DFT results

We ran transition-state theory on r2SCAN+rVV10 on the reaction MoCl5 → MoCl4* + Cl* at a full inhibitor layer of imidazole (bound by imidazole → C3H3N2* + ½ H2; 5.9 per nm²) on clean Mo(110) (supercell area 1.54 nm², p<sub>gas</sub> = 10 Pa) (remark: not checked against measurements; each molecule is taken to wait as the bound ion; with estimated vibrations) and found that its log10 of the reverse rate constant in s⁻¹ (400 °C) is 1.5.
When the reaction OH* + HCOOH → O2CH* + H2O on OH-terminated amorphous Al<sub>2</sub>O<sub>3</sub> (7.2 OH nm⁻²) (supercell area 1.11 nm², p<sub>gas</sub> = 10 Pa) is calculated with transition-state theory on rev-vdW-DF2//r2SCAN+rVV10 (remark: this method missed its lab check on sticking probabilities; one patch of a glass that a learned potential made; the slab has a lower form; with estimated vibrations), the log10 of the reverse rate constant in s⁻¹ (250 °C) is 12.0 and the log10 of the reaction probability per collision (250 °C) is -1.0.
We ran transition-state theory on optB88-vdW//r2SCAN+rVV10 on the reaction Mo(C6H6)2 → C12H11Mo* + H* (by C-H scission) at a full inhibitor layer of butanethiol (bound by BuSH → C4H9* + S* + ½ H2; 2.7 per nm²), less one molecule per cell, on clean W(110) (supercell area 1.48 nm², p<sub>gas</sub> = 10 Pa) (remark: not checked against measurements; a higher saddle may lie on the way; a spectator ligand has slipped on or left its metal; an unconfirmed saddle; other bonds change too; the inhibitors move aside, over an unknown barrier; with estimated vibrations) and found that its log10 of the reverse rate constant in s⁻¹ (250 °C) is 6.2.
We ran transition-state theory on r2SCAN+rVV10 on the reaction C4H7O2* → C4H7O* + O* at a full inhibitor layer of butanoic acid (bound by nPrCOOH → C4H7O2* + ½ H2; 6.3 per nm²) on clean Ru(0001) (A = 1.57 nm² per cell) (remark: this method missed its lab check on layers' densities and losses; the products may lie far above their lowest places) and found that its log10 of the reverse rate constant in s⁻¹ (250 °C) is 9.5.
When the reaction HfCl4 → HfCl3* + Cl* at a full inhibitor layer of butanethiol (bound by BuSH → C4H9S* + ½ H2; 5.6 per nm²) on bare TiN(100) (1.78 nm² cell, gas at 10 Pa) is calculated with transition-state theory on rev-vdW-DF2//r2SCAN+rVV10 (remark: not checked against measurements; from a constrained structure, not a true saddle; other bonds change too; the inhibitors move aside, over an unknown barrier; the reference layer relaxed to a lower form; the top may be a constrained point on the way into the layer; with estimated vibrations), the log10 of the reverse rate constant in s⁻¹ (250 °C) is -1.7.
When the reaction O-H* + Hf(NMe2)4 → O-Hf(NMe2)3* + HNMe2 (Hf(NMe2)4 = tetrakis(dimethylamido)hafnium) at a full inhibitor layer of iodoethane (bound by EtI → C2H5* + I*; 1.7 per nm²) on amorphous HfO2 with 6.7 OH per nm² (1.19 nm² cell, gas at 10 Pa) is calculated with transition-state theory on r2SCAN+rVV10 (remark: not checked against measurements; one patch of a glass that a learned potential made; other bonds change too; with estimated vibrations), the log10 of the reverse rate constant in s⁻¹ (250 °C) is 8.6, the Arrhenius activation energy of desorption of the gaseous product (250 °C) is 0.93 eV, the log10 of the prefactor of desorption of the gaseous product in s⁻¹ (250 °C) is 19.2, the log10 of the rate constant of desorption of the gaseous product in s⁻¹ (250 °C) is 10.3 and the log10 of the reaction probability per collision (250 °C) is 0.0.
When the reaction RuO4 → RuO4* (between the inhibitors) at a full inhibitor layer of aniline (bound by aniline → C6H6N* + ½ H2; 5.4 per nm²), less one molecule per cell, on bare Cu(111) (1.48 nm² cell, gas at 10 Pa) is calculated with transition-state theory on rev-vdW-DF2//r2SCAN+rVV10 (remark: not checked against measurements; from a constrained structure, not a true saddle; the top may be a constrained point on the way into the layer; with estimated vibrations), the log10 of the reverse rate constant in s⁻¹ (250 °C) is -14.8 and the log10 of the reaction probability per collision (250 °C) is -10.2.